With WC, we obtain for Al₂InP₂As (I4̄m2, #119) an energy of formation of -0.42 eV per atom. Calculations on Co₅Rh (P4/mmm, #123) with HSE yield an energy of formation of -0.15 eV per atom. With MACE-MPA-0 (machine-learned potential), we obtain for Sn₄PbSe₅ (R3̄m, #166) an energy of formation of -0.46 eV per atom. Calculations on Cd₂ZnO₃ (Cc, #9) with TM (remark: doubtful: it includes the strain energy of another functional's geometry) yield an energy of formation of -1.13 eV per atom. Calculations on Mg3Al (Pm-3m) with PET-OMat-S (machine-learned potential) yield an energy of formation of 0.02 eV per atom. With r²SCAN+D4, we obtain for AuAg (P4/nmm) (remark: doubtful: it includes the strain energy of another functional's geometry) an energy of formation of -0.04 eV per atom. As measured, Ag0.5Au0.5 (alloy, Fm-3m) has a formation enthalpy of -0.95 kcal/mol (solid solution). Calculations on GaNiMo (I4mm, #107) with DFT-LDA yield an energy of formation of -0.20 eV per atom. Calculations on SnAlNaSe₄ (I4̄, #82) with DFT-LDA yield an energy of formation of -0.69 eV per atom. Calculations on PbGe₃ (R3̄m, #166) with MACE-MPA-0 (machine-learned potential) yield an energy of formation of 0.16 eV per atom. Calculations on AuSr₂ (Pnnm, #58) with GGA-PBEsol yield an energy of formation of -0.51 eV per atom. With DFT-LDA, we obtain for IrKS₂ (R3m, #160) an energy of formation of -1.00 eV per atom. With GGA-PBEsol, we obtain for NbSbO₅ (P4/n, #85) an energy of formation of -1.88 eV per atom. Calculations on Ga4AlN5 (I-4) with HSE yield an energy of formation of -0.74 eV per atom. Calculations on Sn₂W₂SSe₇ (P3m1, #156) with LAK (remark: doubtful: it includes the strain energy of another functional's geometry) yield an energy of formation of -0.16 eV per atom. With SCAN+rVV10, we obtain for K2GeAs2 (Ibam) (remark: doubtful: it includes the strain energy of another functional's geometry) an energy of formation of -0.48 eV per atom. Calculations on AuSrAs (P6̄m2, #187) with vdW-DF-cx (remark: doubtful: it includes the strain energy of another functional's geometry) yield an energy of formation of -0.93 eV per atom. Calculations on AgTl2GaF6 (P-3m1) with WC (remark: doubtful: it includes the strain energy of another functional's geometry) yield an energy of formation of -1.89 eV per atom. Calculations on AlGa₂Ni₃ (P4/mmm, #123) with r²SCAN-L yield an energy of formation of -0.45 eV per atom. With GGA-PBEsol, we obtain for TiVGe (Pmmn) an energy of formation of -0.64 eV per atom. With DFT-LDA, we obtain for Nb₂Mg₃O₈ (R3̄m, #166) (remark: doubtful: it includes the strain energy of another functional's geometry) an energy of formation of -2.95 eV per atom. With PET-OMat-S (machine-learned potential), we obtain for AgRhMo (Imm2, #44) an energy of formation of 0.18 eV per atom. With GGA-PBEsol, we obtain for In₃P₂N (Imm2, #44) an energy of formation of -0.06 eV per atom. With HSE06+D3(BJ), we obtain for Bi2Sb2SeSTe4 (P2/m) an energy of formation of -0.27 eV per atom. Calculations on CsHS₃ (P2₁, #4) with BEEF-vdW yield an energy of formation of -0.55 eV per atom.